Simulation summary

| formula | space group | method | result | observed |
|---|---|---|---|---|
| MnNi3 | P63/mmc | DFT-r2SCAN | largest atomic moment 3.57 μB; magnetisation 1.47 T; size of the spin polarisation at Fermi level 56 %; lead of parallel spins over the best other order 71 meV per magnetic atom | MnNi3 (Cu3Au type, ordered, Pm-3m): ordered moment = 3.18 μB (for Mn, 298 K, neutron diffraction), saturation magnetisation = 1.11 T (annealed near 400 C, low temperature, approximate) |
| Zn₂TeO₄F₂ | P4₂/mnm, no. 136 | DFT-r2SCAN | density 5.82 g/cm³; cohesive energy 3.66 eV/atom | - |